DFT results

Compound; Space group; Method; Theoretical maximum solar cell efficiency for a film 100 nm thick [%]
tetragonal gadolinium cuprate; I4/mmm, #139; an independent-particle absorption spectrum (r2SCAN+U); 10.2
spinel Cu2GeO4; I41/amd, #141; an independent-particle absorption spectrum (r2SCAN+U); 10.9